Simulation summary

* barium tin arsenide Ba3Sn2As4 [P2/m]: r2SCAN magnetic moment 0.00 μB/atom
* Ba2V4As3Te [P4/mmm]: r2SCAN magnetic moment 0.00 μB/atom
* chromium tungsten nitride CrWN2 [Amm2]: r2SCAN magnetic moment 0.00 μB/atom
* barium calcium iridium oxide Ba2CaIrO6 [Fm-3m]: r²SCAN+rVV10 magnetic moment 0.00 μB/atom
* barium vanadium antimonide BaV2Sb2 [Pmm2]: r2SCAN magnetic moment 0.00 μB/atom
* CrVSiO5 [C2/c]: HSE06 (remark: the magnetic order is undecided) magnetic moment 0.00 μB/atom
* manganese iron hydride Mn2Fe6H [Fm-3m]: r2SCAN magnetic moment 0.54 μB/atom
* Mn2FeSe3 [P4/nmm]: r2SCAN magnetic moment 0.00 μB/atom
* strontium niobium oxide Sr2Nb2O5 [Ibam]: r2SCAN (remark: the magnetic order is undecided) magnetic moment 0.04 μB/atom
* KMn3Fe2O8(OH)3 [Cmc21]: r²SCAN+U magnetic moment 0.00 μB/atom
* CoIrZn2 [I4/mmm]: r2SCAN magnetic moment 0.00 μB/atom
* cobalt nickel nitride Co2Ni4N [Cmmm]: r2SCAN magnetic moment 0.00 μB/atom